Computed values

When CoSc7I12 (R-3) is calculated with r2SCAN+rVV10, the B/G ratio is 1.43, the P-wave velocity VP is 3.03 km s⁻¹, the transverse elastic wave velocity vt is 1.82 km s⁻¹, the average speed of sound is 2.01 km s⁻¹, the θD is 188 K and the minimal lattice thermal conductivity (k_min) is 0.37 W m⁻¹ K⁻¹. We ran r²SCAN on MgGa2HfO6 (R3) and found that its B/G ratio is 2.28, its P-wave velocity VP is 6.56 km s⁻¹, its transverse elastic wave velocity vt is 3.45 km s⁻¹, its average speed of sound is 3.86 km s⁻¹, its θD is 525 K and its minimal lattice thermal conductivity (k_min) is 1.6 W m⁻¹ K⁻¹. When InSCl (P21/c, monoclinic) is calculated with r2SCAN+rVV10, the B/G ratio is 1.88, the P-wave velocity VP is 3.36 km s⁻¹, the transverse elastic wave velocity vt is 1.87 km s⁻¹, the average speed of sound is 2.09 km s⁻¹, the θD is 214 K and the minimal lattice thermal conductivity (k_min) is 0.47 W m⁻¹ K⁻¹. We ran r²SCAN on ScHfTi2Sb2 (I4mm, tetragonal) (remark: metallic, and in good metals electrons carry most of the heat) and found that its B/G ratio is 2.06, its P-wave velocity VP is 4.86 km s⁻¹, its transverse elastic wave velocity vt is 2.64 km s⁻¹, its average speed of sound is 2.95 km s⁻¹, its θD is 320 K and its minimal lattice thermal conductivity (k_min) is 0.75 W m⁻¹ K⁻¹.